NiO [Fm-3m], +2.4% biaxial strain in the (001) plane / PBE (remark: not the ground state) / longest distance from Ni to its first shell of neighbours: 2.153 Å